With r²SCAN, we obtain for the Mn-Rh-Pb compound MnRh2Pb4 (#123) (remark: not the ground state) a theoretical density of 11.82 g/cm3, a mean nearest-neighbour (NN) spacing of 2.902 Å, a unit cell dimension a of 4.700 Å, a unit cell dimension c of 6.926 Å and a mean distance d_avg of the 12 nearest atoms from the Pb site of 3.152 Å.